Relaxed structures from a DFT study of CH3CH(CH2)NCCH3 adsorbed on Co/Si-terminated CoSi2(110)

They can include metastable forms and reference structures, such as a clean host or a free molecule. Learned potentials proposed many of the starting structures, and made any amorphous part.

A slab (C5Co30H9NSi60), relaxed in rev-vdW-DF2 with the first 54 atoms held:
105
Lattice="11.3475 0 0 -3.7825 10.6985 0 0 0 25" pbc="T T F"
Co 0 0 6
Si 6.935 0.446 6
Si 9.456 1.337 6
Co 5.043 1.783 6
Si 0.63 2.229 6
Si 3.152 3.12 6
Co -1.261 3.566 6
Si 5.674 4.012 6
Si 8.195 4.904 6
Co 3.783 5.349 6
Si -0.63 5.795 6
Si 1.891 6.687 6
Co -2.522 7.132 6
Si 4.413 7.578 6
Si 6.935 8.47 6
Co 2.522 8.915 6
Si -1.891 9.361 6
Si 0.63 10.253 6
Si 1.261 0.446 7.891
Co 8.195 0.892 7.891
Si 3.783 1.337 7.891
Si 6.304 2.229 7.891
Co 1.891 2.675 7.891
Si 8.826 3.12 7.891
Si 0 4.012 7.891
Co 6.935 4.458 7.891
Si 2.522 4.904 7.891
Si 5.043 5.795 7.891
Co 0.63 6.241 7.891
Si 7.565 6.687 7.891
Si -1.261 7.578 7.891
Co 5.674 8.024 7.891
Si 1.261 8.47 7.891
Si 3.782 9.361 7.891
Co -0.63 9.807 7.891
Si 6.304 10.253 7.891
Co 0 0 9.783
Si 6.935 0.446 9.783
Si 9.456 1.337 9.783
Co 5.043 1.783 9.783
Si 0.63 2.229 9.783
Si 3.152 3.12 9.783
Co -1.261 3.566 9.783
Si 5.674 4.012 9.783
Si 8.195 4.904 9.783
Co 3.783 5.349 9.783
Si -0.63 5.795 9.783
Si 1.891 6.687 9.783
Co -2.522 7.132 9.783
Si 4.413 7.578 9.783
Si 6.935 8.47 9.783
Co 2.522 8.915 9.783
Si -1.891 9.361 9.783
Si 0.63 10.253 9.783
Co 8.186 0.868 11.589
Co 1.913 2.677 11.589
Co 0.653 6.245 11.647
Si -1.213 7.594 11.606
Co -0.68 9.824 11.614
Si 1.243 0.472 11.692
Si 3.791 1.339 11.689
Si 6.294 2.218 11.687
Si 8.863 3.069 11.699
Si 0.024 3.998 11.681
Co 6.97 4.446 11.696
Si 2.525 4.902 11.668
Si 5.072 5.784 11.668
Si 7.573 6.704 11.715
Si 1.228 8.501 11.683
Si 3.726 9.359 11.741
Si 6.299 10.282 11.724
Co 5.677 8.046 11.795
Si 8.414 4.875 13.445
Co -2.32 7.114 13.438
Si 6.972 0.53 13.516
Si 5.594 3.993 13.505
Co 3.748 5.357 13.499
Si 4.308 7.563 13.532
Co -0.033 0.203 13.561
Si 9.267 1.248 13.642
Co 5.039 1.738 13.561
Si 0.89 2.312 13.616
Si 3.171 3.111 13.551
Co -1.146 3.375 13.565
Si -0.529 5.652 13.604
Si 1.864 6.764 13.586
Si 7.09 8.533 13.608
Si -1.943 9.454 13.585
Si 0.423 10.258 13.576
Co 2.365 9.073 13.652
H 6.709 6.704 15.226
N 4.445 8.362 15.174
C 3.334 9.075 15.266
C 6.779 7.799 15.376
H 7.687 7.978 15.974
C 5.549 8.271 16.146
H 2.225 10.554 16.367
H 5.73 9.293 16.526
C 2.961 9.762 16.545
H 4.973 6.329 16.912
H 3.836 10.186 17.067
H 2.497 9.018 17.216
C 5.21 7.33 17.303
H 4.351 7.688 17.887
H 6.073 7.243 17.98

A slab (C5Co30H9NSi60), relaxed in rev-vdW-DF2 with the first 54 atoms held:
105
Lattice="11.3475 0 0 -3.7825 10.6985 0 0 0 25" pbc="T T F"
Co 0 0 6
Si 6.935 0.446 6
Si 9.456 1.337 6
Co 5.043 1.783 6
Si 0.63 2.229 6
Si 3.152 3.12 6
Co -1.261 3.566 6
Si 5.674 4.012 6
Si 8.195 4.904 6
Co 3.783 5.349 6
Si -0.63 5.795 6
Si 1.891 6.687 6
Co -2.522 7.132 6
Si 4.413 7.578 6
Si 6.935 8.47 6
Co 2.522 8.915 6
Si -1.891 9.361 6
Si 0.63 10.253 6
Si 1.261 0.446 7.891
Co 8.195 0.892 7.891
Si 3.783 1.337 7.891
Si 6.304 2.229 7.891
Co 1.891 2.675 7.891
Si 8.826 3.12 7.891
Si 0 4.012 7.891
Co 6.935 4.458 7.891
Si 2.522 4.904 7.891
Si 5.043 5.795 7.891
Co 0.63 6.241 7.891
Si 7.565 6.687 7.891
Si -1.261 7.578 7.891
Co 5.674 8.024 7.891
Si 1.261 8.47 7.891
Si 3.782 9.361 7.891
Co -0.63 9.807 7.891
Si 6.304 10.253 7.891
Co 0 0 9.783
Si 6.935 0.446 9.783
Si 9.456 1.337 9.783
Co 5.043 1.783 9.783
Si 0.63 2.229 9.783
Si 3.152 3.12 9.783
Co -1.261 3.566 9.783
Si 5.674 4.012 9.783
Si 8.195 4.904 9.783
Co 3.783 5.349 9.783
Si -0.63 5.795 9.783
Si 1.891 6.687 9.783
Co -2.522 7.132 9.783
Si 4.413 7.578 9.783
Si 6.935 8.47 9.783
Co 2.522 8.915 9.783
Si -1.891 9.361 9.783
Si 0.63 10.253 9.783
Co 8.22 0.892 11.616
Si 6.32 2.205 11.647
Co 1.891 2.679 11.614
Co 0.626 6.254 11.611
Co -0.621 9.796 11.622
Si 1.268 0.446 11.691
Si 3.777 1.335 11.671
Si 8.84 3.124 11.696
Si -0.002 4.021 11.688
Co 6.914 4.467 11.72
Si 2.51 4.906 11.702
Si 5.002 5.764 11.701
Si 7.588 6.694 11.687
Si -1.258 7.578 11.684
Co 5.652 8.011 11.745
Si 1.298 8.481 11.731
Si 3.76 9.383 11.691
Si 6.33 10.267 11.7
Si 6.936 0.518 13.503
Si 9.437 1.327 13.534
Co 5.043 1.777 13.496
Si 0.706 2.263 13.547
Si 3.136 3.096 13.548
Si 8.287 4.94 13.477
Si 7.069 8.513 13.451
Si 0.635 10.243 13.518
Co 0.035 0.034 13.579
Co -1.23 3.554 13.56
Si 5.653 3.98 13.571
Co 3.641 5.37 13.63
Si -0.565 5.8 13.564
Si 1.787 6.703 13.566
Co -2.465 7.152 13.564
Si 4.459 7.583 13.565
Si -1.816 9.402 13.564
Co 2.547 8.941 13.651
C 5.08 5.029 15.049
N 4.85 6.38 14.957
C 4.027 8.553 15.28
H 4.779 9.336 15.451
H 3.033 8.973 15.579
C 4.342 7.263 16.061
H 4.711 3.259 16.196
C 4.87 4.332 16.37
H 3.429 6.824 16.498
H 6.334 7.876 16.647
H 4.008 4.725 16.93
H 5.774 4.428 16.995
C 5.414 7.498 17.118
H 5.657 6.583 17.673
H 5.057 8.251 17.835

A slab (C5Co30H9NSi60), relaxed in rev-vdW-DF2 with the first 54 atoms held:
105
Lattice="11.3475 0 0 -3.7825 10.6985 0 0 0 25" pbc="T T F"
Co 0 0 6
Si 6.935 0.446 6
Si 9.456 1.337 6
Co 5.043 1.783 6
Si 0.63 2.229 6
Si 3.152 3.12 6
Co -1.261 3.566 6
Si 5.674 4.012 6
Si 8.195 4.904 6
Co 3.783 5.349 6
Si -0.63 5.795 6
Si 1.891 6.687 6
Co -2.522 7.132 6
Si 4.413 7.578 6
Si 6.935 8.47 6
Co 2.522 8.915 6
Si -1.891 9.361 6
Si 0.63 10.253 6
Si 1.261 0.446 7.891
Co 8.195 0.892 7.891
Si 3.783 1.337 7.891
Si 6.304 2.229 7.891
Co 1.891 2.675 7.891
Si 8.826 3.12 7.891
Si 0 4.012 7.891
Co 6.935 4.458 7.891
Si 2.522 4.904 7.891
Si 5.043 5.795 7.891
Co 0.63 6.241 7.891
Si 7.565 6.687 7.891
Si -1.261 7.578 7.891
Co 5.674 8.024 7.891
Si 1.261 8.47 7.891
Si 3.782 9.361 7.891
Co -0.63 9.807 7.891
Si 6.304 10.253 7.891
Co 0 0 9.783
Si 6.935 0.446 9.783
Si 9.456 1.337 9.783
Co 5.043 1.783 9.783
Si 0.63 2.229 9.783
Si 3.152 3.12 9.783
Co -1.261 3.566 9.783
Si 5.674 4.012 9.783
Si 8.195 4.904 9.783
Co 3.783 5.349 9.783
Si -0.63 5.795 9.783
Si 1.891 6.687 9.783
Co -2.522 7.132 9.783
Si 4.413 7.578 9.783
Si 6.935 8.47 9.783
Co 2.522 8.915 9.783
Si -1.891 9.361 9.783
Si 0.63 10.253 9.783
Co 8.168 0.893 11.587
Co 1.937 2.687 11.612
Co 0.615 6.23 11.634
Si -1.225 7.589 11.613
Co -0.669 9.808 11.616
Si 1.248 0.489 11.691
Si 3.796 1.32 11.694
Si 6.274 2.208 11.739
Si 8.839 3.094 11.72
Si 0.027 3.993 11.684
Si 2.524 4.907 11.67
Si 5.059 5.828 11.666
Si 7.589 6.68 11.716
Co 5.702 8.057 11.686
Si 1.249 8.469 11.681
Si 3.758 9.351 11.692
Si 6.295 10.312 11.7
Co 6.951 4.447 11.79
Si 6.998 0.395 13.527
Co -1.156 3.411 13.549
Co 3.773 5.332 13.498
Si 1.884 6.675 13.52
Co -2.384 7.28 13.454
Si 4.348 7.547 13.495
Si 7.061 8.629 13.462
Si 0.519 10.159 13.542
Co -0.044 0.228 13.568
Si 9.254 1.287 13.61
Si 0.89 2.34 13.643
Si 3.2 3.069 13.606
Si 5.614 3.973 13.553
Si 8.345 4.975 13.606
Si -0.612 5.713 13.561
Co 2.473 8.912 13.563
Si -1.926 9.54 13.606
Co 5.05 1.611 13.652
N 6.243 3.442 15.201
H 6.786 6.124 15.152
C 5.714 2.234 15.295
C 7.596 5.4 15.359
H 8.366 5.933 15.938
H 8.847 3.02 16.029
C 7.045 4.224 16.167
H 4.757 0.825 16.585
C 5.638 1.479 16.588
H 6.523 0.827 16.693
C 8.178 3.424 16.807
H 6.366 4.602 16.958
H 7.825 2.594 17.429
H 8.768 4.097 17.445
H 5.592 2.153 17.458

A slab (C5Co30H9NSi60), relaxed in rev-vdW-DF2 with the first 54 atoms held:
105
Lattice="11.3475 0 0 -3.7825 10.6985 0 0 0 25" pbc="T T F"
Co 0 0 6
Si 6.935 0.446 6
Si 9.456 1.337 6
Co 5.043 1.783 6
Si 0.63 2.229 6
Si 3.152 3.12 6
Co -1.261 3.566 6
Si 5.674 4.012 6
Si 8.195 4.904 6
Co 3.783 5.349 6
Si -0.63 5.795 6
Si 1.891 6.687 6
Co -2.522 7.132 6
Si 4.413 7.578 6
Si 6.935 8.47 6
Co 2.522 8.915 6
Si -1.891 9.361 6
Si 0.63 10.253 6
Si 1.261 0.446 7.891
Co 8.195 0.892 7.891
Si 3.783 1.337 7.891
Si 6.304 2.229 7.891
Co 1.891 2.675 7.891
Si 8.826 3.12 7.891
Si 0 4.012 7.891
Co 6.935 4.458 7.891
Si 2.522 4.904 7.891
Si 5.043 5.795 7.891
Co 0.63 6.241 7.891
Si 7.565 6.687 7.891
Si -1.261 7.578 7.891
Co 5.674 8.024 7.891
Si 1.261 8.47 7.891
Si 3.782 9.361 7.891
Co -0.63 9.807 7.891
Si 6.304 10.253 7.891
Co 0 0 9.783
Si 6.935 0.446 9.783
Si 9.456 1.337 9.783
Co 5.043 1.783 9.783
Si 0.63 2.229 9.783
Si 3.152 3.12 9.783
Co -1.261 3.566 9.783
Si 5.674 4.012 9.783
Si 8.195 4.904 9.783
Co 3.783 5.349 9.783
Si -0.63 5.795 9.783
Si 1.891 6.687 9.783
Co -2.522 7.132 9.783
Si 4.413 7.578 9.783
Si 6.935 8.47 9.783
Co 2.522 8.915 9.783
Si -1.891 9.361 9.783
Si 0.63 10.253 9.783
Si 3.703 1.357 11.592
Co 1.832 2.693 11.594
Co 0.59 6.231 11.609
Co 5.707 8.007 11.63
Si 1.243 8.433 11.624
Si 3.813 9.302 11.641
Si 1.252 0.436 11.711
Si 6.286 2.223 11.698
Si 8.836 3.102 11.698
Si -0.033 4.015 11.709
Si 2.492 4.906 11.65
Si 5.038 5.787 11.704
Si 7.586 6.685 11.693
Si -1.277 7.608 11.706
Co -0.591 9.839 11.685
Si 6.322 10.244 11.705
Co 8.165 0.875 11.773
Co 6.93 4.444 11.751
Co 4.833 1.734 13.446
Si 8.332 4.946 13.435
Co 2.492 8.822 13.448
Si 6.828 0.287 13.519
Si 9.572 1.345 13.494
Si 3.068 3.136 13.51
Co 3.705 5.349 13.506
Si 1.819 6.635 13.546
Si 4.388 7.548 13.51
Si 6.918 8.446 13.525
Si 0.697 2.23 13.563
Co -1.226 3.562 13.585
Si 5.55 3.936 13.594
Si -0.579 5.826 13.568
Co -2.516 7.157 13.579
Si -1.79 9.374 13.6
Co -3.746 10.661 13.591
Si 0.586 9.986 13.9
N 6.046 1.208 14.929
C 4.721 0.758 15.117
H 7.737 2.349 15.203
C 6.091 3.677 15.452
C 6.74 2.311 15.682
H 6.782 4.467 15.796
H 5.164 3.794 16.041
H 2.857 0.816 16.141
C 3.911 1.051 16.346
H 3.969 2.103 16.663
C 6.963 1.943 17.148
H 4.24 0.416 17.186
H 7.385 0.93 17.231
H 7.681 2.648 17.589
H 6.037 1.989 17.735

A slab (C5Co30H9NSi60), relaxed in rev-vdW-DF2 with the first 54 atoms held:
105
Lattice="11.3475 0 0 -3.7825 10.6985 0 0 0 25" pbc="T T F"
Co 0 0 6
Si 6.935 0.446 6
Si 9.456 1.337 6
Co 5.043 1.783 6
Si 0.63 2.229 6
Si 3.152 3.12 6
Co -1.261 3.566 6
Si 5.674 4.012 6
Si 8.195 4.904 6
Co 3.783 5.349 6
Si -0.63 5.795 6
Si 1.891 6.687 6
Co -2.522 7.132 6
Si 4.413 7.578 6
Si 6.935 8.47 6
Co 2.522 8.915 6
Si -1.891 9.361 6
Si 0.63 10.253 6
Si 1.261 0.446 7.891
Co 8.195 0.892 7.891
Si 3.783 1.337 7.891
Si 6.304 2.229 7.891
Co 1.891 2.675 7.891
Si 8.826 3.12 7.891
Si 0 4.012 7.891
Co 6.935 4.458 7.891
Si 2.522 4.904 7.891
Si 5.043 5.795 7.891
Co 0.63 6.241 7.891
Si 7.565 6.687 7.891
Si -1.261 7.578 7.891
Co 5.674 8.024 7.891
Si 1.261 8.47 7.891
Si 3.782 9.361 7.891
Co -0.63 9.807 7.891
Si 6.304 10.253 7.891
Co 0 0 9.783
Si 6.935 0.446 9.783
Si 9.456 1.337 9.783
Co 5.043 1.783 9.783
Si 0.63 2.229 9.783
Si 3.152 3.12 9.783
Co -1.261 3.566 9.783
Si 5.674 4.012 9.783
Si 8.195 4.904 9.783
Co 3.783 5.349 9.783
Si -0.63 5.795 9.783
Si 1.891 6.687 9.783
Co -2.522 7.132 9.783
Si 4.413 7.578 9.783
Si 6.935 8.47 9.783
Co 2.522 8.915 9.783
Si -1.891 9.361 9.783
Si 0.63 10.253 9.783
Co 8.17 0.874 11.62
Co 1.853 2.656 11.596
Co 6.979 4.456 11.588
Co 5.668 8 11.614
Si 1.22 0.443 11.696
Si 3.757 1.399 11.666
Si 6.325 2.249 11.666
Si 8.841 3.087 11.687
Si -0.004 3.999 11.69
Si 2.539 4.853 11.702
Si 5.096 5.763 11.655
Si 7.574 6.692 11.684
Si -1.242 7.59 11.672
Si 1.282 8.487 11.722
Si 3.777 9.34 11.707
Co -0.594 9.843 11.737
Si 6.272 10.237 11.69
Co 0.687 6.255 11.786
Si -0.754 5.747 13.438
Si -2.026 9.333 13.41
Co 5.003 2.069 13.509
Si 0.636 2.206 13.548
Co 10.087 3.511 13.542
Co 3.986 5.039 13.488
Co 8.8 7.14 13.543
Si 4.454 7.431 13.525
Si 0.709 10.506 13.534
Si 6.9 0.535 13.573
Si 9.327 1.285 13.582
Si 2.929 3 13.628
Si 8.222 4.884 13.56
Si 6.842 8.437 13.57
Co 2.554 8.851 13.577
Co 7.484 10.687 13.564
Si 6.029 4.09 13.699
Si 2.135 6.525 13.651
N 1.432 8.754 15.185
C 0.507 9.669 15.236
C 1.742 6.346 15.549
H 0.824 5.753 15.687
H 2.562 5.759 15.995
H 2.708 0.08 16.153
C 1.629 7.722 16.232
H 3.768 8.069 16.421
C -0.396 9.95 16.396
H -1.008 9.073 16.663
H 0.744 7.735 16.89
C 2.868 8.078 17.055
H 0.194 10.232 17.285
H 2.773 9.08 17.5
H 3 7.345 17.864
